When Ge at the Ga position in monoclinic AgGaSTe (space group Cc) (1 in 8) is calculated with optB88-vdW (remark: doubtful: it includes the strain energy of another functional's geometry), the substitution energy is 1.41 eV.
We ran optB88-vdW on Nb at the Zr position in rhombohedral Zr2PdAl3 (space group R-3m) (1 in 8) (remark: doubtful: it includes the strain energy of another functional's geometry) and found that its substitution energy is 0.55 eV.
We ran r²SCAN+SOC on Cu at the Au position in tetragonal La2AuGa7 (space group P-4m2) (1 in 4) and found that its substitution energy is 0.62 eV.
When Pt at the In position in cubic PdIn (space group Pm-3m) (1 in 16) is calculated with PET-OMat-S (machine-learned potential), the substitution energy is 0.38 eV.
We ran r²SCAN+D3(BJ)-ATM+SOC on Na at the Nb position in trigonal NbS (space group P-3m1) (1 in 18) (remark: doubtful: it includes the strain energy of another functional's geometry) and found that its substitution energy is -0.52 eV.
When Y at the La position in rhombohedral LiLa2FeO6 (space group R-3) (1 in 8) is calculated with PBEsol (remark: not the ground state), the substitution energy is 0.36 eV.
We ran PET-OMat-S (machine-learned potential) on Al at the Mg position (12-fold site) in monoclinic Mg8LaZn4 (space group C2/m) (1 in 16) and found that its substitution energy is -0.21 eV.
When Ni at the Pt position (site 3 of 4) in tetragonal Fe2Pt9Au (space group P4/mmm) (1 in 36) is calculated with PBEsol, the substitution energy is 0.02 eV.
We ran vdW-DF on Zn at the Bi position in tetragonal MgBi2O6 (space group P42/mnm) (1 in 8) (remark: doubtful: it includes the strain energy of another functional's geometry) and found that its substitution energy is 2.20 eV.
When Al at the In position (site 1 of 3) in orthorhombic ScIn3GaN5 (space group Imm2) (1 in 15) is calculated with HSE06 (remark: doubtful: it includes the strain energy of another functional's geometry), the substitution energy is -2.90 eV.
We ran HSE06 on Fe at the Ir position in tetragonal ScHfIr2 (space group P4/mmm) (1 in 16) and found that its substitution energy is 2.39 eV.
We ran HSE06 on La substituting for Ba in BaPtBi3 (space group P1) (1 in 6) and found that its substitution energy is -0.01 eV.
When Y at the Sc position in cubic Sc2Mn2O7 (space group Fd-3m) (1 in 8) is calculated with PBEsol, the substitution energy is -0.37 eV.
We ran HSE06 on Te at the Ru position in FeSi-type RuSi (1 in 16) (remark: doubtful: it includes the strain energy of another functional's geometry) and found that its substitution energy is 6.51 eV.
We ran MS-PBEl on Ti at the Nb position in tetragonal NbVGe2Sb2 (space group P4mm) (1 in 4) (remark: doubtful: it includes the strain energy of another functional's geometry) and found that its substitution energy is -0.28 eV.
We ran MACE-MPA-0 (machine-learned potential) on S substituting for N in Ti2ZnN (space group P63/mmc) (1 in 8) and found that its substitution energy is 2.57 eV.
When Sb at the Bi position in monoclinic CaBi2O4 (space group C2/m) (1 in 8) is calculated with MACE-MPA-0 (machine-learned potential), the substitution energy is -0.39 eV.
When P at the As position in a sheet of SnAs (1 in 18) is calculated with mBEEF (remark: doubtful: it includes the strain energy of another functional's geometry), the substitution energy is 0.23 eV.
When Br substituting for S (4-fold site) in BaCo2S3 (space group Cmcm) (1 in 12) is calculated with PBEsol, the substitution energy is 1.53 eV.
We ran r²SCAN+SOC on Zn at the Ga position in hexagonal Hf2GaC (space group P63/mmc) (1 in 8) (remark: doubtful: it includes the strain energy of another functional's geometry) and found that its substitution energy is 0.95 eV.
When Cr at the Cu position in cubic TiCu2Al (space group Fm-3m) (1 in 16) is calculated with r2SCAN, the substitution energy is 0.76 eV.
We ran TM on Pb at the Al position (site 3 of 5) in tetragonal Ba2Al7Ge (space group P-4m2) (1 in 28) (remark: doubtful: it includes the strain energy of another functional's geometry) and found that its substitution energy is 0.26 eV.
We ran HSE06 on Ni at the Fe position in orthorhombic Fe2AlB2 (space group Cmmm) (1 in 10) (remark: doubtful) and found that its substitution energy is -0.27 eV.
We ran MS-PBEl on Ru at the Rh position in rhombohedral Mg2RhAl3 (space group R-3m) (1 in 4) (remark: doubtful: it includes the strain energy of another functional's geometry) and found that its substitution energy is 0.67 eV.
When S at the O position (site 1 of 3) in monoclinic Ba2Hf3O8 (space group C2/m) (1 in 16) is calculated with vdW-DF (remark: doubtful: it includes the strain energy of another functional's geometry), the substitution energy is 2.71 eV.
When In at the Ga position (site 2 of 2) in D022 HfGa3 (1 in 27) is calculated with LDA (remark: doubtful: it includes the strain energy of another functional's geometry), the substitution energy is 0.45 eV.
When As substituting for Te in HfSnS2Te2 (space group Imma) (1 in 8) is calculated with rev-vdW-DF2, the substitution energy is 1.07 eV.
When W at the vanadium position (site 2 of 2) in hexagonal V4InC2Sb (space group P-6m2) (1 in 16) is calculated with SevenNet-0 (machine-learned potential), the substitution energy is 0.69 eV.
We ran HSE06 on Si at the Ga position in trigonal Mg3Ru3Ga2B (space group P31m) (1 in 6) (remark: doubtful: it includes the strain energy of another functional's geometry) and found that its substitution energy is -0.43 eV.
When Ca at the Na position in double perovskite NaLa2RuO6 (1 in 4) is calculated with PBEsol (remark: not the ground state), the substitution energy is -2.69 eV.
We ran r2SCAN on Au at the Zn position (site 4 of 5) in 15R-ZnS (1 in 15) and found that its substitution energy is 3.08 eV.
When Cu at the Cd position (site 1 of 2) in orthorhombic MgCd3Te4 (space group Amm2) (1 in 12) is calculated with PET-OMAD-S (machine-learned potential), the substitution energy is 1.00 eV.